Simulation summary

B2 TiRu in Pm-3m by PET-OMAD-S (machine-learned potential) -> modulus of rigidity (Hill average) 103.1 GPa, E_VRH 265.0 GPa, second-order elastic constant C11 396.4 GPa, second-order elastic constant C12 110.9 GPa, second-order elastic constant C44 82.69 GPa, Poisson's ratio νH in the Hill approximation 0.286